Simulation summary

According to rVV10, a neutral Te vacancy (site 3 of 6) in TiMo3Se2Te6 (space group P3m1) (36-atom cell, from the pure elements) has a formation enthalpy of 2.49 eV.
According to HSE, the BaAgBiS3 (100) surface (space group #11) (8.2 Å thick) has a surface energy of 0.42 J/m².
According to SCAN+rVV10, a neutral C interstitial in YGe (space group #15) (Ge-rich case, periodic cell with 32 atoms) (remark: doubtful: it includes the strain energy of another functional's geometry) has a formation enthalpy of 1.72 eV.
According to HSE, Hf substituting for Mn in MnAl (space group #123) (substitution level 1/16) (remark: doubtful: the cell isn't fully relaxed) has a density of electronic states g(E) within roughly 0.4 eV on either side of the Fermi level of 0.390 states/eV per atom, a spin polarisation in the vicinity of the Fermi level of -30.98 %, a net spin magnetisation per cell of 57.32 Bohr magnetons and a maximum local spin moment of 4.179 Bohr magnetons.